Calculated properties

At the VASP (PBEsol with hybrid band edges) level, lithium-doped ZnO with a dopant concentration of 10^18.6 cm⁻³, annealed at 750 °C after growth at 800 °C, an anion share of 1 and a hydrogen partial pressure of 10^−1 bar (remark: hydrogen from H2 or its compound with the anion, whichever gives it the lower chemical potential) shows an acceptor binding energy of 0.400 eV.
According to HSE06 with PBEsol spin-orbit shift and charged-cell correction, Ga-doped 4H-SiC (10^18.3 cm⁻³) grown at 1800 °C with an anion share of 1 has an acceptor binding energy of 0.312 eV.
At the HSE (25% exact exchange, 33% in cubic BN) level, BAs:Be (20% BP, [Be] = 10^19.7 cm⁻³, growth temperature 900 °C, anion share 0.2) shows an acceptor binding energy of 0.0555 eV.
According to HSE06 with PBEsol spin-orbit shift, a crystal of MoTe2 grown at anion share 0.3 and a temperature of 650 °C, with niobium doping of 10^19.5 per cm³ has an acceptor binding energy of 0.108 eV.
At the VASP (PBEsol with hybrid band edges) level, CuScO2 doped to 10^18 cm⁻³ with calcium, grown at 1100 °C in 10^0 bar of hydrogen with anion and copper shares of 1 and 0.5 respectively, and subsequently annealed at 400 °C (remark: hydrogen from H2 or its compound with the anion, whichever gives it the lower chemical potential) shows an acceptor binding energy of 0.256 eV.
According to HSE (33% exact exchange) with PBEsol spin-orbit and vibrational edge shifts, CuI, doped with 10^15.1 cm⁻³ Li and 10^15 cm⁻³ Cd, grown at 290 °C with anion share 0.85 has an acceptor binding energy of 0.150 eV.
According to our DFT code (r2SCAN), CuGaSe2 doped with zinc (10^16 atoms/cm³) and silver (10^20.7 atoms/cm³), grown in 10^−2 bar of hydrogen at 950 °C (anion share 1, copper share 1) and subsequently heat-treated at 400 °C has an acceptor binding energy of 0.0408 eV.
According to HSE (33% exact exchange) with charged-cell correction, aluminum-doped GeO2 with a dopant concentration of 10^15 cm⁻³, annealed at 1300 °C after growth at 1300 °C, an anion share of 1 and a hydrogen partial pressure of 10^0 bar (remark: hydrogen from H2 or its compound with the anion, whichever gives it the lower chemical potential) has an acceptor binding energy of 0.692 eV.
At the HSE06 (33% exact exchange in cubic BN) with charge corrections level, BAs, doped with 10^19.15 cm⁻³ Be, grown at 900 °C with anion share 0.5 shows an acceptor binding energy of 0.0488 eV.
At the VASP (PBEsol) level, a crystal of GaN grown at anion share 1 and a temperature of 1100 °C, with magnesium doping of 10^15 per cm³ shows an acceptor binding energy of 0.218 eV.
At the HSE (25% exact exchange in Si, 33% in Ge) level, Si:B (N_B = 10^19.4 cm⁻³, T_growth = 1200 °C) shows an acceptor binding energy of 0.0283 eV.
At the DFT code (r2SCAN) level, a sample of Cu2O grown at 600 °C (anion share 0.2) with 10^16 Na and 10^18.5 S dopant atoms per cubic centimeter shows an acceptor binding energy of 0.145 eV and a log10 of the number of compensating elementary charges per cm³ of 13.69.
According to HSE06 with charged-cell correction, a crystal of WSe2 grown at anion share 0.25 and a temperature of 1025 °C, with arsenic doping of 10^18.9 per cm³ has an acceptor binding energy of 0.158 eV.
At the HSE (25% exact exchange, 33% in cubic BN) level, silicon-doped BP with a dopant concentration of 10^19.6 cm⁻³, annealed at 700 °C after growth at 1100 °C, an anion share of 0 and a hydrogen partial pressure of 10^−1 bar shows an acceptor binding energy of 0.0895 eV.
According to VASP (PBEsol with hybrid band edges), CuAlS2:Be (N_Be = 10^18.8 cm⁻³, T_growth = 650 °C, anion share = 1, Cu share = 1) has an acceptor binding energy of 0.331 eV, a log10 of the number of compensating elementary charges per cm³ of 18.65 and a dopant supersaturation of -0.144 eV.
At the HSE (33% exchange) with PBEsol spin-orbit shift level, ZnTe:As (10% CdTe, [As] = 10^19.29 cm⁻³, growth temperature 1000 °C, anion share 0.5) shows an acceptor binding energy of 0.0515 eV.